Computed values

formula, symmetry, system, method, strain normal to the (0001) plane [%]
PbSi₃C₃Sn, P3m1, -0.8% (0001) biaxial strain, r2SCAN+rVV10, 0.097